First-principles data

r²SCAN predicts that L12 SnPd3 (Pm-3m) has a modulus of rigidity of 62 GPa and a Young modulus of 165 GPa.
r²SCAN predicts that tetragonal ZnZr2 (I4/mcm) has a mean atomic volume of 20.0 A^3/atom.